## Zn3BaSi [R3m, no. 160]
PBEsol results
density of states within about 0.2 eV of the Fermi level: 0.487 states/eV per atom

## WZrSeTe3 [P3m1, no. 156]
HSE06 results
density of states within about 0.2 eV of the Fermi level: 0.159 states/eV per atom

## Pt3SSe5 [P3m1, no. 156]
optB88-vdW results
density of states within about 0.2 eV of the Fermi level: 0.256 states/eV per atom

## TiTaSi [Fmmm, no. 69], lattice fixed to that of HfTiSi
PBEsol results
density of states within about 0.2 eV of the Fermi level: 0.720 states/eV per atom
Drude plasma energy (mean over directions): 3.420 eV
resistivity times mean free path, ρλ (mean over directions): 14.40 10⁻¹⁶ Ω m²

## Al3PtLa2CaGe2 [Amm2, no. 38]
PBEsol results
density of states within about 0.2 eV of the Fermi level: 0.433 states/eV per atom
shear modulus (Hill average): 48.98 GPa
Young's modulus (Hill average): 121.9 GPa
Poisson's ratio (Hill average): 0.244
longitudinal speed of sound in a polycrystal: 4.751 km/s
transverse speed of sound in a polycrystal: 2.764 km/s

## Ta2WMoAs4 [Amm2], on the lattice of Ta2WMoP4
r2SCAN results
density of states within about 0.2 eV of the Fermi level: 0.353 states/eV per atom

## BaZrN2 [R-3m]
r2SCAN results
density of states within about 0.2 eV of the Fermi level: 0.077 states/eV per atom

## GaCuNi [Amm2, no. 38]
PBEsol results
density of states within about 0.2 eV of the Fermi level: 0.380 states/eV per atom
shear modulus (Hill average): 57.47 GPa
Young's modulus (Hill average): 150.6 GPa
Poisson's ratio (Hill average): 0.310
longitudinal speed of sound in a polycrystal: 5.212 km/s
transverse speed of sound in a polycrystal: 2.733 km/s

## PdMnFe2 [Cmmm, no. 65]
BLYP results
remark: not the ground state
density of states within about 0.2 eV of the Fermi level: 1.147 states/eV per atom
mean Fermi velocity: 2.360 10⁵ m/s
spin polarisation near the Fermi level: -62.26 %
largest spin moment on one atom: 3.404 μB

## hexagonal tantalum heminitride [P-31m, no. 162]
TM results
density of states within about 0.2 eV of the Fermi level: 0.327 states/eV per atom

## Zr3O [R-3c, no. 167]
r2SCAN+SOC results
density of states within about 0.2 eV of the Fermi level: 0.376 states/eV per atom

## CuRh [I41/amd, no. 141]
BLYP results
density of states within about 0.2 eV of the Fermi level: 1.485 states/eV per atom
mean Fermi velocity: 1.951 10⁵ m/s